Computed values

Pb$_{2}$CdTe$_{3}$ [No. 164] / DFT (LDA) / volume per atom 30 A^3/atom